Task: estimate the r2SCAN+rVV10 result for CrMo2Te6 (C2/m, monoclinic).
Answer: partial DOS of Cr 3d states at E_F per eV and Cr atom 0.26, partial DOS of Mo 4d states at E_F per eV and Mo atom 0.34, partial DOS of Te 5s states at E_F per eV and Te atom 0.008 and partial DOS of Te 5p states at E_F per eV and Te atom 0.29